Task: estimate the r²SCAN+rVV10 result for tetragonal Cs3Au2Br7 (I4/mmm, No. 139).
Answer: nearest neighbours (Au–Br) 2.65 Å and nearest neighbours (Cs–Br) 3.58 Å

Q: What does r²SCAN+rVV10 give for triclinic C20H12Br2N2 (P-1, No. 2)?
A: The nearest neighbours (C–H) is 1.08 Å, the nearest neighbours (C–N) is 1.32 Å, the nearest neighbours (C–C) is 1.37 Å and the nearest neighbours (C–Br) is 1.90 Å.

Task: estimate the r²SCAN+rVV10 result for triclinic C6H16GeI2P2 (P-1, No. 2).
Answer: nearest neighbours (C–H) 1.09 Å, nearest neighbours (C–P) 1.80 Å, nearest neighbours (Ge–P) 2.47 Å, nearest neighbours (Ge–I) 2.88 Å and nearest neighbours (H–I) 2.94 Å

Q: What does r²SCAN+U give for K2NpF6 (Immm)?
A: The nearest neighbours (Np–F) is 2.20 Å and the nearest neighbours (K–F) is 2.66 Å.

Q: What does DFT-r2SCAN give for tetragonal Ir2ZnGa2 (P4/mbm, No. 127)?
A: The nearest neighbours (Ir–Ga) is 2.50 Å and the nearest neighbours (Ir–Zn) is 2.69 Å.

Q: What does DFT-r2SCAN give for orthorhombic V5Mo5Si6 (Amm2, No. 38)?
A: The nearest neighbours (V–V) is 2.41 Å, the nearest neighbours (V–Si) is 2.48 Å and the nearest neighbours (Mo–Si) is 2.49 Å.

Task: estimate the DFT-r2SCAN result for monoclinic Rh3Cu7 (C2/m, No. 12).
Answer: nearest neighbours (Rh–Cu) 2.55 Å and nearest neighbours (Cu–Cu) 2.56 Å

Q: What does DFT-r2SCAN give for monoclinic Na2WTe4O12 (C2/c, No. 15)?
A: The nearest neighbours (W–O) is 1.77 Å, the nearest neighbours (Te–O) is 1.85 Å and the nearest neighbours (Na–O) is 2.34 Å.

Task: estimate the DFT-r2SCAN result for Ca8RuAg2 (Cm).
Answer: nearest neighbours (Ca–Ru) 2.92 Å and nearest neighbours (Ca–Ag) 2.99 Å

Q: What does r²SCAN+U give for trigonal NaInNpBr6 (P-31c, No. 163)?
A: The nearest neighbours (Np–Br) is 2.78 Å, the nearest neighbours (Na–Br) is 2.97 Å and the nearest neighbours (In–Br) is 3.26 Å.

Q: What does r²SCAN+rVV10 give for trigonal Cr3Se4 (P-3m1, No. 164)?
A: The nearest neighbours (Cr–Se) is 2.47 Å.

Q: What does DFT-r2SCAN give for Sr3Pd7Sb2 (P2/m)?
A: The nearest neighbours (Pd–Sb) is 2.56 Å, the nearest neighbours (Pd–Pd) is 2.74 Å and the nearest neighbours (Sr–Pd) is 3.07 Å.

Q: What does DFT-r2SCAN give for orthorhombic FeInZrS3 (Cmcm, No. 63)?
A: The nearest neighbours (Fe–S) is 2.29 Å, the nearest neighbours (Zr–S) is 2.60 Å and the nearest neighbours (In–S) is 3.14 Å.

Q: What does r²SCAN+rVV10 give for triclinic Ba2GdGaS5 (P-1, No. 2)?
A: The nearest neighbours (Ga–S) is 2.22 Å, the nearest neighbours (Gd–S) is 2.70 Å and the nearest neighbours (Ba–S) is 3.11 Å.

Q: What does DFT-r2SCAN give for hexagonal YZn5 (P6_3/mmc, No. 194)?
A: The nearest neighbours (Zn–Zn) is 2.47 Å and the nearest neighbours (Y–Zn) is 3.03 Å.

Task: estimate the DFT-r2SCAN result for trigonal AcCuAsH (P3m1, No. 156).
Answer: nearest neighbours (Cu–H) 1.71 Å, nearest neighbours (Ac–H) 2.50 Å and nearest neighbours (Cu–As) 2.50 Å

Q: What does r²SCAN+U+rVV10 give for CoU2F10·8H2O (P21/c)?
A: The nearest neighbours (O–H) is 0.97 Å, the nearest neighbours (H–F) is 1.66 Å, the nearest neighbours (Co–O) is 2.08 Å and the nearest neighbours (U–F) is 2.20 Å.

Q: What does r²SCAN+rVV10 give for triclinic C13H17NO3 (P-1, No. 2)?
A: The nearest neighbours (H–O) is 1.01 Å, the nearest neighbours (H–N) is 1.02 Å, the nearest neighbours (C–H) is 1.09 Å, the nearest neighbours (C–O) is 1.23 Å and the nearest neighbours (C–C) is 1.39 Å.

Q: What does DFT-r2SCAN give for Ba2NiH6 (Cmce)?
A: The nearest neighbours (Ni–H) is 1.53 Å and the nearest neighbours (Ba–H) is 2.61 Å.

Task: estimate the DFT-r2SCAN result for tetragonal SrNi4In2 (I4/mcm, No. 140).
Answer: nearest neighbours (Ni–Ni) 2.39 Å, nearest neighbours (Ni–In) 2.60 Å and nearest neighbours (Sr–Ni) 3.26 Å

Q: What does DFT-r2SCAN give for rhombohedral Zr3TiCo8 (R3m, No. 160)?
A: The nearest neighbours (Co–Co) is 2.42 Å, the nearest neighbours (Zr–Co) is 2.79 Å and the nearest neighbours (Ti–Co) is 2.80 Å.

Task: estimate the DFT-r2SCAN result for monoclinic BaSr(CO3)2 (C2/c, No. 15).
Answer: nearest neighbours (C–O) 1.28 Å, nearest neighbours (Sr–O) 2.50 Å and nearest neighbours (Ba–O) 2.76 Å

Task: estimate the DFT-r2SCAN result for Cr3N (C2221).
Answer: nearest neighbours (Cr–N) 1.96 Å

Q: What does DFT-r2SCAN give for orthorhombic Sc8CoAl2 (Immm, No. 71)?
A: The nearest neighbours (Sc–Co) is 2.49 Å, the nearest neighbours (Sc–Al) is 3.04 Å and the nearest neighbours (Sc–Sc) is 3.05 Å.

Task: estimate the DFT-r2SCAN result for rhombohedral W4Cr9 (R-3m, No. 166).
Answer: nearest neighbours (Cr–Cr) 2.32 Å and nearest neighbours (W–Cr) 2.71 Å

Q: What does r²SCAN+rVV10 give for tetragonal Cs2PtBr2F4 (I4/mmm, No. 139)?
A: The nearest neighbours (Pt–F) is 1.96 Å, the nearest neighbours (Pt–Br) is 2.46 Å and the nearest neighbours (Cs–F) is 3.30 Å.

Task: estimate the DFT-r2SCAN result for tetragonal Mg4Pd3In (P4/mmm, No. 123).
Answer: nearest neighbours (Mg–Pd) 2.72 Å and nearest neighbours (Mg–In) 2.92 Å

Q: What does DFT-r2SCAN give for orthorhombic TaNiRhPd (Pmmm, No. 47)?
A: The nearest neighbours (Ni–Pd) is 2.65 Å and the nearest neighbours (Ta–Rh) is 2.65 Å.

Task: estimate the DFT-r2SCAN result for orthorhombic Tb2ReB6 (Pbam, No. 55).
Answer: nearest neighbours (B–B) 1.73 Å, nearest neighbours (Re–B) 2.36 Å and nearest neighbours (Tb–B) 2.61 Å

Q: What does DFT-r2SCAN give for hexagonal SrAl12O19 (P6_3mc, No. 186)?
A: The nearest neighbours (Al–O) is 1.76 Å and the nearest neighbours (Sr–O) is 2.71 Å.

Task: estimate the DFT-r2SCAN result for orthorhombic Ti3Pt4Cu (Pmma, No. 51).
Answer: nearest neighbours (Ti–Pt) 2.66 Å and nearest neighbours (Pt–Cu) 2.71 Å

Q: What does DFT-r2SCAN give for cubic BaScMg4 (F-43m, No. 216)?
A: The nearest neighbours (Mg–Mg) is 3.06 Å, the nearest neighbours (Sc–Mg) is 3.63 Å and the nearest neighbours (Ba–Mg) is 3.64 Å.